{"compound": "single Na atom on freestanding 1H-WS2 monolayer with one S vacancy in the top S layer", "system": "in its adsorbed configuration, reached from the upper face", "method": "r²SCAN+rVV10", "shortest Na-S distance [angstrom]": 3.13}